Calculated properties

Crystal  Space group  Functional  Calculated band gap E<sub>g</sub> [eV]
Ti<sub>6</sub>CrFe<sub>5</sub>N<sub>2</sub>  P4mm, tetragonal  DFT (r2SCAN)  0.00